{"formula": "AgCNS", "sg": "C2/c", "case": "-3% uniaxial strain along [100]", "xc": "GGA-PBEsol", "remark": "doubtful: it relaxed to a cell whose proportions differ from the given one's by over 8%", "hole mass (harmonic mean over directions) [m_e]": 1.055, "energy relative to the unstrained cell [meV/atom]": 0.363, "uniaxial stress, positive in tension [GPa]": -0.174}
{"formula": "monoclinic C14H8O2", "sg": "P21/c", "case": "at 1 GPa", "xc": "r²SCAN", "remark": "doubtful", "hole mass (harmonic mean over directions) [m_e]": 5.260}
{"formula": "C13H10N4Te5", "sg": "C2", "case": "+1.5% biaxial strain in the (010) plane, other dimensions held", "xc": "r2SCAN+D3(BJ)", "hole mass (harmonic mean over directions) [m_e]": 1.213}
{"formula": "SnS2", "sg": "R-3m", "case": "+0.5% biaxial strain in the (10-10) plane", "xc": "r2SCAN+D3(BJ)", "remark": "doubtful", "hole mass (harmonic mean over directions) [m_e]": 1.354}
{"formula": "InScN2", "sg": "P-3m1", "xc": "OFR2", "remark": "doubtful", "hole mass (harmonic mean over directions) [m_e]": 0.255}
{"formula": "triclinic Ti2CaO5", "sg": "P-1", "case": "in the unit cell of CaGe2O5", "xc": "HSE06", "remark": "doubtful", "hole mass (harmonic mean over directions) [m_e]": 1.286}
{"formula": "triclinic Sn3Mg4GeAs8", "sg": "P1", "case": "uniaxial strain ε = -1% along [001]", "xc": "LDA", "hole mass (harmonic mean over directions) [m_e]": 0.165}
{"formula": "tetragonal Pb4CdS5", "sg": "I4/mmm", "xc": "mBJ", "hole mass (harmonic mean over directions) [m_e]": 0.310}
{"formula": "tetragonal CuRb5O2Te", "sg": "P4/mmm", "xc": "GGA-PBEsol", "remark": "doubtful", "hole mass (harmonic mean over directions) [m_e]": 2.538}
{"formula": "rhombohedral Sn2CoMgO6", "sg": "R3", "xc": "r2SCAN+rVV10", "hole mass (harmonic mean over directions) [m_e]": 7.829, "largest spin moment on one atom [μB]": 2.633}
{"formula": "rhombohedral TlLaS2", "sg": "R-3m", "case": "in the unit cell of LaTlSe2", "xc": "GGA-PBEsol", "hole mass (harmonic mean over directions) [m_e]": 0.467, "shear modulus (Hill average) [GPa]": 18.01, "Young's modulus (Hill average) [GPa]": 44.67, "elastic constant C11 [GPa]": 63.47, "elastic constant C12 [GPa]": 17.30}
{"formula": "rocksaline WMgN2", "xc": "mBJ", "hole mass (harmonic mean over directions) [m_e]": 0.408}
{"formula": "rhombohedral Tl2SrBaI6", "sg": "R3", "case": "uniaxial strain ε = +4.5% along [0001]", "xc": "PBEsol+D3", "remark": "doubtful: it relaxed to a cell whose proportions differ from the given one's by over 8%", "hole mass (harmonic mean over directions) [m_e]": 0.956, "energy relative to the unstrained cell [meV/atom]": 0.722, "uniaxial stress, positive in tension [GPa]": 0.128}
{"formula": "otavite (CdCO3)", "sg": "R-3c", "xc": "GGA-PBEsol", "hole mass (harmonic mean over directions) [m_e]": 1.642}
{"formula": "Pb3GeS2SeTe", "sg": "I4mm", "xc": "GGA-PBEsol", "remark": "doubtful: the gap is so narrow that the bands may be inverted", "hole mass (harmonic mean over directions) [m_e]": 0.317}
{"formula": "Rb2AgBr7", "sg": "I4/mmm", "xc": "GGA-PBEsol", "remark": "doubtful", "hole mass (harmonic mean over directions) [m_e]": 0.239}
{"formula": "wolframite NbInO4", "xc": "r²SCAN", "remark": "doubtful", "hole mass (harmonic mean over directions) [m_e]": 1.973}
{"formula": "tetragonal ZrSrN2", "sg": "I-42d", "case": "at 6 GPa", "xc": "LAK", "hole mass (harmonic mean over directions) [m_e]": 1.047}
{"formula": "orthorhombic GeCl2F3I", "sg": "Cmce", "case": "at 0.5 GPa", "xc": "vdW-DF2", "hole mass (harmonic mean over directions) [m_e]": 1.282}
{"formula": "monoclinic Bi4Ca4O8IBr3", "sg": "Cm", "case": "ε_biax = -1.5% in the (010) plane", "xc": "GGA-PBEsol", "hole mass (harmonic mean over directions) [m_e]": 1.612, "energy relative to the unstrained cell [meV/atom]": 3.141, "mean in-plane stress, positive in tension [GPa]": -1.534}
{"formula": "Pb3SnHgS5", "sg": "R3m", "xc": "LDA", "remark": "doubtful: the gap is so narrow that the bands may be inverted", "hole mass (harmonic mean over directions) [m_e]": 0.216}
{"formula": "alpha-GaAgO2", "sg": "R-3m", "case": "uniaxial strain ε = +0.8% along [0001]", "xc": "GGA-PBEsol", "remark": "doubtful", "hole mass (harmonic mean over directions) [m_e]": 0.654}
{"formula": "RaBi2O6", "sg": "P-31m", "xc": "MS-PBEl", "hole mass (harmonic mean over directions) [m_e]": 2.023}
{"formula": "Ba3HfTiMnO9", "sg": "P3m1", "xc": "mBJ", "hole mass (harmonic mean over directions) [m_e]": 1.433, "largest spin moment on one atom [μB]": 2.525}